Simulation summary

compound, space group, functional, calculated VBM–CBM gap [eV]
K2CoPt2O6, C2/m, HSE06, 3.1
K₄Rb₃CsBr₈, "R3̄m, rhombohedral", HSE06, 5.5
WFe5Si4, P4/mmm, HSE06, 0.0
RbHgCrF6, P312, HSE06, 4.1
GaPdCoTi, "F4̄3m, cubic", HSE06, 0.0
PtTaTe₅, "Cmcm, orthorhombic", HSE06, 0.0
MoZnBa₂N₄, "Pmmn, orthorhombic", r2SCAN, 1.4
YLaSr₂Se₄, "P2/m, monoclinic", HSE06, 0.0